Computed values

Mg3Hg3S4Se2 in P3m1 by DFT-PBEsol => volume 25.2 Å³/atom
Pt5ZnP in P4/mmm, P = 5 GPa by PET-OMAD-S (machine-learned potential) => volume 14.5 Å³/atom
Cs2TlPO4 in Imm2 by hybrid DFT (HSE06) => volume 21.9 Å³/atom
Sr4Ni3PdIn4 in Pm by DFT (r2SCAN) => volume 23.7 Å³/atom